{"formula": "ZnCd4S3Te2", "sg": "No. 1", "xc": "PBEsol+D3(BJ)", "remark": "doubtful: it includes the strain energy of another functional's geometry", "energy of mixing from Zn5S3Te2 and Cd5S3Te2 in the C2 structure [meV/atom]": 1.856}